First-principles data

## thermal ALD of Mo on Mo(110) from MoHCp(CO)3, then chd, doses: 10 Pa for 2 s then 100 Pa for 10 s, with 5 s purges, chd: 1,3-cyclohexadiene
a mean-field microkinetic model on RPBE//rev-vdW-DF2 (worse than guessing on published processes) results
remark: this model missed its lab check; the model has no sink for the precursor's carbon, so any that stays limits growth; no growth of Mo, with solid C favoured; that may be false, as this functional puts deposition too far uphill; not yet steady
net Mo growth per cycle (100 °C): 0.0075 atoms/nm²